Calculated properties

[HSE06 ΔSCF] monoclinic HfO₂(001) film on an amorphous SiO₂ substrate, Hf atom (bonded to 6 O at 1.97 to 2.19 Å; 2.4 Å from the defect's centre; 1.2 Å into the monoclinic HfO2 from the interface) at an O vacancy (charge +2; 0.8 Å into the monoclinic HfO2 from the interface) in a stack (remark: atoms' shifts narrowly missed their lab check; one small model of the interface; the frozen core made Hf's shifts 21% too large in test molecules): Hf 4f core-level shift (CLS) referenced to the same atom in the defect-free cell = 0.99 eV